DFT results

BaSrAgBi (F-43m), (110) surface, 11.5 Å film / DFT-HSE06 / ionization potential (IP): 3.0 eV
cesium manganese chloride Cs2MnCl6 (#225), (110) face, 3.6 Å thick / DFT-HSE06 / ionization potential (IP): 7.5 eV
Mg2CdZnSe4 (P3m1), (11-20) surface, 10.4 Å film / DFT-r2SCAN / ionization potential (IP): 6.1 eV
CoPSe (P21/c), (100) surface, 16.6 Å film / DFT-PBEsol / ionization potential (IP): 5.0 eV
lanthanum platinum arsenide LaPtAs (#109), (110) face, 7.4 Å thick / TM / ionization potential (IP): 3.6 eV
AuAsO3(100) surface (#12), 7.3 Å thick / HLE17 / ionization potential (IP): 7.7 eV
intermetallic Ti2Pd2GaBi(110) surface (#122), 4.3 Å thick / HSE03 / ionization potential (IP): 4.3 eV
Ba2PdSe (R-3m), (11-20) surface, 6.8 Å film / mBEEF / ionization potential (IP): 3.2 eV
Ra2AsI(11-20) surface (#166), 9.8 Å thick / DFT-r2SCAN / ionization potential (IP): 3.0 eV
HfZrS4 (C2/c), sheet, 2 layers / rVV10 / ionization potential (IP): 6.5 eV
lead cadmium sulfide Pb4CdS5 (#79), (110) face, 19.4 Å thick / TM / ionization potential (IP): 4.5 eV
W2Mo3S4Se6 (Cm), sheet, 2 layers / r2SCAN+D3(BJ)-ATM (remark: doubtful) / ionization potential (IP): 5.3 eV
LiN3 (R-3m), (11-20) surface, 9.7 Å film / WC / ionization potential (IP): 6.0 eV
CsBr3 (R-3m), (11-20) surface, 6.4 Å film / DFT (LDA) / ionization potential (IP): 6.9 eV
orthorhombic perovskite sodium iron trifluoride(100) surface, 11.3 Å thick / DFT-HSE06 / ionization potential (IP): 5.3 eV
SbBO3, Ti on the Sb site (TiSb) in a sheet, 1/6 substitution / HISS (remark: doubtful) / ionization potential (IP): 6.2 eV
InGaNAs(110) surface (#26), 16.4 Å thick / DFT-r2SCAN / ionization potential (IP): 5.3 eV
Ge3Si(110) surface (#122), film thickness: 4.0 Å, termination: H / HISS / ionization potential (IP): 5.6 eV
Ca3Cu2O5 (Immm), (010) surface, 3.8 Å film / DFT-r2SCAN / ionization potential (IP): 4.1 eV
CsAu2F7 (C2/c), (001) surface, 9.4 Å film / r2SCAN+D3(BJ)-ATM / ionization potential (IP): 8.1 eV
Sr2SnO2S2(010) surface (#12), 7.6 Å thick / r2SCAN+D3(BJ) / ionization potential (IP): 4.9 eV
KPrS2 (R-3m), (11-20) surface, 4.1 Å film / DFT-PBEsol / ionization potential (IP): 3.3 eV
Sb2SeTe2 (#10), isolated sheet, 1 ML / r2SCAN+D3(BJ) / ionization potential (IP): 5.2 eV
CuSO4 (copper sulfate) (#11), isolated sheet, 2-layer / r2SCAN+D4 (remark: not the ground state) / ionization potential (IP): 7.7 eV
potassium palladium telluride K2Pd3Te4 (#69), (001) face, 13.5 Å thick / DFT-HSE06 / ionization potential (IP): 3.9 eV
Zr2N2Te(11-20) surface (#194), 7.3 Å thick / DFT-PBEsol / ionization potential (IP): 5.0 eV
CsMgI3 (cesium magnesium iodide) (#194), (10-10) face, 7.0 Å thick / DFT-r2SCAN / ionization potential (IP): 5.6 eV
Zn5S2SeTe2(010) surface (#8), 8.1 Å thick / HSE12 / ionization potential (IP): 6.4 eV
strontium magnesium bismuth iodide SrMgBiI (#166), isolated sheet, 2-layer / HSE06+D3 / ionization potential (IP): 5.3 eV
yttrium scandium nitride Y2Sc5N7 (#12), (100) face, 10.2 Å thick / DFT (LDA) / ionization potential (IP): 3.3 eV
thallium bismuth telluride Tl5BiTe4, (110) thin film, ca. 9 Å thick, in the ordered crystal's own setting, outermost Tl sites occupied by In / DFT-r2SCAN / ionization potential (IP): 4.6 eV
CaO (P63/mmc), (10-11) surface, 8.3 Å film / SCAN / ionization potential (IP): 5.4 eV